First-principles data

Compound & Space group & Case & Functional & Result \\
\hline
Ag$_{3}$CdIn$_{2}$Pd$_{3}$Pt$_{3}$ & No. 35 & - & PET-OMat-S (machine-learned potential) & min. optical phonon freq. at Γ (imag. as negative) 62.24 cm-1 \\
GaIn$_{3}$N$_{5}$Sc & No. 160 & -0.75% (0001) biaxial strain & PET-MAD-S 1.6+D3(BJ) (machine-learned potential) & min. optical phonon freq. at Γ (imag. as negative) 50.68 cm-1 \\
NiRu$_{5}$ & No. 187 & pressure: 5 GPa & DFT (r2SCAN) & DOS within ~0.2 eV of E$_{F}$ 0.901 states/eV per atom \\
CdSnBiSb & Cm & - & rev-vdW-DF2 & DOS within ~0.4 eV of E$_{F}$ 0.323 states/eV per atom \\